| formula | symmetry | system | method | VBM depth below vacuum [eV] |
|---|---|---|---|---|
| LiInSe2 (lithium indium selenide) | Pna21 | (010) facet, film 12.6 angstroms in thickness | DFT-r2SCAN | 6.31 |
| WTiO4 | Imm2 | (100) facet, film 8.0 angstroms in thickness | revPBE | 3.14 |